DFT results

ion-pair production in the gas phase (e + CrH₂ → CrH⁺ + H⁻ + e) by ωB97M-V//ωB97X-D3(BJ) (remark: not checked against measurements) -> thermodynamic threshold (T = 0 K) 8.90 eV
reaction Al(Me-amd)(CH3)2* → Al(CH3)2* + Me-amd* on Ru(0001), Me-amd: N,N'-dimethylacetamidinate by RPBE//rev-vdW-DF2 (remark: this method puts whole depositions too far uphill; a bond is so stretched that an adsorbate may be little more than its pieces) -> ΔrE for separately adsorbed species -0.30 eV
zirconium(IV) oxide (space group No. 137), Li_Zr center by G₀W₀@r2SCAN + r2SCAN relaxation energies (remark: the host's gap may be too narrow; the carriers probably lie mostly on the host's atoms; not converged with the cell's size; not checked against measurements) -> (1-/3-) thermodynamic transition level above the valence band edge 1.68 eV
TS2 structure on the Ga–As cleavage pathway of Ga(OH)₂(H₂O)-AsH₂ (a molecular model of GaAs) reacting with H₂SO₄ in water, 3 further explicit waters, etchant at 1 mol/L, its parts already together, a path on which the metal first binds the new group; at this point: Ga-O forms by B3LYP-D4/C-PCM -> Ga–As(leaving group) distance 2.500 Å, absolute value of the imaginary frequency 60 cm^-1, length of the forming Ga–O bond 2.771 Å, bond angle between the attacking and departing groups 68 °
amorphous indium gallium zinc oxide with an atomic ratio of In:Ga:Zn = 4:1:1, Zn atom (bonded to 4 O at 1.92 to 2.01 Å), sample 1, generated by quenching, no defect introduced by DFT (r2SCAN) (remark: such values missed their lab check; a learned potential made the glass; the sign means little, as η is near 1) -> electric quadrupole interaction constant C_Q(⁶⁷Zn) -15.7 MHz, quadrupolar asymmetry 0.90
interstitial F in amorphous In-Ga-Zn oxide (In:Ga:Zn = 1:1:2), at a site where it rests at charge -1 as a fluoride ion, with F bonded to In at 2.14 Å, In at 2.17 Å, Fermi level at the conduction band minimum, against ½F2 by HSE06 (relaxed in HSE06) (remark: a learned potential made the glass; not checked against measurements; one site in one model) -> formation energy at charge -1 -3.46 eV
dried amorphous SiO2, with strained, exposed Si and 1.4 free OH per nm², C atom (in C7H5CoO2; bonded to H, 2 C and Co; one of 5 alike) of reacted CoCp(CO)2 (inserted into a surface Si-O bond), coverage 0.69 per nm² by r2SCAN+rVV10 (remark: one small patch, and a learned potential made the glass; the surface is metastable, as it has a lower form; other products may be lower) -> interatomic distance between bonded C and H atoms 1.08 Å, length of the shortest carbon–carbon bond 1.41 Å, longest C–C bond length 1.43 Å, interatomic distance between bonded C and Co atoms 2.09 Å, Δz above the uppermost heavy atom of the adsorbate-free surface 1.4 Å
m-hafnium(IV) oxide, C_O-Sn_Hf, q = +2, 3-coordinate O site, point group C1 by RPBE at r2SCAN's lattice -> average distance between the defect C atom and 2 neighboring O atoms 1.420 Å